Ba6SrNi2W3O18 in No. 164 | r2SCAN | K0: 118 GPa
In4Se5 in No. 57 | r²SCAN+rVV10 | K0: 20 GPa